We ran r2SCAN+rVV10 on Al<sub>2</sub>AsBi (102) [I-42d] and found that its γ<sub>surf</sub> is 0.74 J/m2. When Ir<sub>2</sub>U [Fd-3m] is calculated with DFT (r2SCAN), the magnetic moment per atom is 0.69 μ_B/atom. When CuHgSe<sub>2</sub> [I-42d] is calculated with DFT (r2SCAN), the average volume per atom is 24.3 Å³/atom. When Ba<sub>2</sub>O<sub>8</sub>P<sub>2</sub>Zn [P2<sub>1</sub>/c] is calculated with the study of doping limits (r2SCAN, against HSE06's band edges), the n-type doping limit below the CBM is 2.16 eV.